First-principles data

| compound | symmetry | case | functional | remark | result |
|---|---|---|---|---|---|
| Sn2Ga3PtCa3 | #189 | (10-10) surface, thickness t = 18.7 Å | DFT (PBEsol) | - | average DOS within approximately ±0.2 eV of the Fermi level 0.476 states/eV per atom |
| Ga7As3Sb4 | #8 | Ga-site Si (Si_Ga) (site 5 of 7), site fraction 1/21 | r2SCAN+SOC | doubtful: it includes the strain energy of another functional's geometry | energy of substitution 1.32 eV |
| Ca3Sn | P63/m | (10-11) surface, 12.4 Å film | PET-OMat-S (machine-learned potential) | - | specific surface energy 0.68 J m⁻² |
| Ge3Si7C2 | #156 | - | vdW-DF3-opt1 | - | average DOS within approximately ±0.4 eV of the Fermi level 0.098 states/eV per atom |